Computed values

When Y<sub>4</sub>ThN<sub>5</sub> (C2/m) (spin-orbit: if heavy) is calculated with Ziman's formula (on r²SCAN's electron-phonon coupling, with PBEsol's spin-orbit correction), the r2SCAN phonon-limited temperature coefficient of resistivity α at room temperature with any correction for spin-orbit coupling is 0.462 % per K.
When tantalum monoboride (TaB) (Cmcm) is calculated with Ziman's formula (on r²SCAN's electron-phonon coupling, with PBEsol's spin-orbit correction), the r2SCAN phonon-limited temperature coefficient of resistivity α at room temperature with any correction for spin-orbit coupling is 0.439 % per K.
We ran Ziman's formula (on r²SCAN's electron-phonon coupling, with PBEsol's spin-orbit correction) on Ta<sub>6</sub>RhAu (Pm-3) and found that its r2SCAN phonon-limited temperature coefficient of resistivity α at room temperature with any correction for spin-orbit coupling is 0.354 % per K.
When CrSi2-type HfSn<sub>2</sub> is calculated with Ziman's formula (on r²SCAN's electron-phonon coupling, with PBEsol's spin-orbit correction), the r2SCAN phonon-limited temperature coefficient of resistivity α at room temperature with any correction for spin-orbit coupling is 0.348 % per K.